First-principles data

At the r2SCAN+rVV10 level, the reaction Si-H* + Ti(NMe2)4 → Si-Ti(NMe2)3* + HNMe2 (ligand exchange on a hydrogen-ended surface) on H-passivated Si(111) with a single H on every outermost Si atom (lateral cell size 1.15 nm²) (remark: its k-points omit Γ, so the gap may be too wide) shows a highest occupied level of the slab relative to the vacuum level before the reaction of -5.05 eV, a position of the initial slab's lowest empty electronic state relative to E_vac of -3.62 eV, a highest occupied orbital energy E_HOMO of the reacted slab (vacuum level at zero, any gaseous product desorbed) of -3.93 eV and an energy of the slab's lowest unoccupied state relative to the vacuum level after reaction and removal of any gas-phase product of -2.51 eV. At the r2SCAN+rVV10 level, the reaction O-H* + Ge(OMe)4 → O-Ge(OMe)3* + MeOH (first ligand exchange) on α-cristobalite SiO₂(101) surface with 4.9 single silanol groups/nm² (lateral cell size 1.63 nm²) shows a highest occupied level of the slab relative to the vacuum level before the reaction of -8.31 eV, a position of the initial slab's lowest empty electronic state relative to E_vac of -1.60 eV and a Δμ⊥ per cell (TS minus unreacted surface, positive toward vacuum) of 0.62 e Å.